DFT results

B$_{6}$FeNi$_{5}$ in Amm2, $\mathrm{Al_{B}}$ center (site 1 of 4), 1 out of 18
functional: DFT-PBEsol
density of states within about 0.4 eV of the Fermi energy: 0.364 states/eV per atom
degree of spin polarisation around E$_{F}$: -5.09 %
total magnetic moment per cell: 2.375 μB
largest local magnetic moment (spin contribution): 0.787 μB

Al$_{8}$Co$_{3}$Cu$_{3}$ in P$\bar{1}$, neutral $\mathrm{V_{Cu}}$ center (10-fold site), 28-atom simulation cell
functional: DFT-r2SCAN
density of states within about 0.4 eV of the Fermi energy: 0.364 states/eV per atom

Ba7Al4Ge9 in Fmm2, Cd substituting for Al (4-fold site), 1 in 8
functional: HSE12s
density of states within about 0.4 eV of the Fermi energy: 0.271 states/eV per atom

NbS$_{2}$Se$_{2}$W in P3m1, neutral $\mathrm{V_{Nb}}$ center (next to 6 Se), 48-atom simulation cell
functional: DFT-HSE06
density of states within about 0.4 eV of the Fermi energy: 0.221 states/eV per atom

O$_{6}$Sr$_{2}$TaTi in Fm$\bar{3}$m
functional: v2-sregTM
density of states within about 0.4 eV of the Fermi energy: 0.207 states/eV per atom

CCoFe$_{2}$Ga in P2/m, $\mathrm{Zn_{Ga}}$ center, 1 out of 6
functional: DFT-PBEsol
density of states within about 0.4 eV of the Fermi energy: 0.935 states/eV per atom
degree of spin polarisation around E$_{F}$: -35.97 %
total magnetic moment per cell: 13.17 μB
largest local magnetic moment (spin contribution): 1.082 μB

Al$_{3}$CuNiPdY$_{3}$ in P3
functional: DFT-r2SCAN
density of states within about 0.4 eV of the Fermi energy: 0.661 states/eV per atom

palladosilicide (Pd$_{2}$Si), $\mathrm{Al_{Pd}}$ center (11-fold site), 8.33% Al substitution
functional: vdW-DF3-opt2
density of states within about 0.4 eV of the Fermi energy: 0.242 states/eV per atom

AgAuCu$_{4}$Sn$_{2}$ in Amm2
functional: DFT-HSE06
density of states within about 0.4 eV of the Fermi energy: 0.215 states/eV per atom

Co9PdB4P2 in P1, close pair
functional: r2SCAN+rVV10
density of states within about 0.4 eV of the Fermi energy: 0.548 states/eV per atom
degree of spin polarisation around E$_{F}$: -35.66 %
total magnetic moment per cell: 19.91 μB
largest local magnetic moment (spin contribution): 1.311 μB

1T-NbS2 in P-3m1
functional: rev-vdW-DF2
density of states within about 0.4 eV of the Fermi energy: 0.522 states/eV per atom

CoO$_{2}$Pt in R$\bar{3}$m, $\mathrm{Ag_{Pt}}$ center, 14.3% Ag substitution
functional: r2SCAN+rVV10
density of states within about 0.4 eV of the Fermi energy: 0.144 states/eV per atom

Ta$_{3}$TiV$_{8}$ in P3m1
functional: DFT-PBEsol
density of states within about 0.4 eV of the Fermi energy: 1.177 states/eV per atom

BPt$_{2}$ in Fddd, neutral $\mathrm{Pt_{i}}$ center, 24-atom simulation cell
functional: r2SCAN-L
density of states within about 0.4 eV of the Fermi energy: 0.368 states/eV per atom

Mg3Pt3Al2 in P63/mcm, neutral Pt interstitial, 32-atom cell
functional: BEEF-vdW
density of states within about 0.4 eV of the Fermi energy: 0.360 states/eV per atom

SnTe$_{4}$Y$_{4}$ in C2/m, $\mathrm{Cd_{Y}}$ center (next to 1 Sn and 5 Te), 12.5% Cd substitution
functional: DFT (LDA)
density of states within about 0.4 eV of the Fermi energy: 0.261 states/eV per atom

NbSi$_{3}$Ta$_{3}$ in Cmcm
functional: DFT-r2SCAN
density of states within about 0.4 eV of the Fermi energy: 0.503 states/eV per atom
mixing enthalpy with respect to I4/mmm Nb$_{4}$Si$_{3}$ and I4/mmm Ta$_{4}$Si$_{3}$: 1.733 meV per atom

Ag5Cu4 in I4/mmm, Ni substituting for Cu (8-fold site), 12.5% Ni
functional: r2SCAN+rVV10
density of states within about 0.4 eV of the Fermi energy: 0.320 states/eV per atom

CCuNb$_{2}$S$_{2}$ in P3m1, $\mathrm{W_{Nb}}$ center (3-fold site), 1 out of 8
functional: DFT-r2SCAN
density of states within about 0.4 eV of the Fermi energy: 0.265 states/eV per atom

Co$_{3}$Fe$_{4}$Pd in I4/mmm, $\mathrm{Ni_{Co}}$ center (next to 4 Co and 8 Fe), 1 out of 12
functional: DFT-PBEsol
density of states within about 0.4 eV of the Fermi energy: 0.883 states/eV per atom
degree of spin polarisation around E$_{F}$: -56.26 %
total magnetic moment per cell: 63.92 μB
largest local magnetic moment (spin contribution): 2.774 μB

GaMg$_{3}$Sn$_{4}$ in Pmmm
functional: DFT-PBEsol
density of states within about 0.4 eV of the Fermi energy: 0.446 states/eV per atom

CaLaPt$_{4}$Sn$_{2}$ in P$\bar{6}$m2
functional: DFT-PBEsol
density of states within about 0.4 eV of the Fermi energy: 0.502 states/eV per atom

In$_{2}$YZn in P4/mmm, $\mathrm{La_{Y}}$ center, 1 out of 8
functional: r2SCAN+SOC
density of states within about 0.4 eV of the Fermi energy: 0.354 states/eV per atom

Au4In10Bi in P-1, neutral B interstitial, 30-atom cell
functional: DFT-PBEsol
density of states within about 0.4 eV of the Fermi energy: 0.369 states/eV per atom